| compound | case | theory | remark | Hf 4f7/2 binding energy (referenced to the vacuum level of the adsorbate-free surface, calibrated to one measured line) [eV] |
|---|---|---|---|---|
| a-HfO₂ (6.7 F/nm²) | surface Hf atom (bonded to 5 O and F, and to Cl of the adsorbate; 3.4 Å below the adsorbate-free surface's top heavy atom) beside intact adsorbed SiMe3Cl, coverage 0.84 per nm² | r2SCAN ΔSCF on r2SCAN+rVV10 geometries | its lab check passed, but had no case like this; one small patch, and a learned potential made the glass; the surface is metastable, as it has a lower form; its calibration, in a metal, may not carry over; less sure for a transition metal in a compound | 22.58 |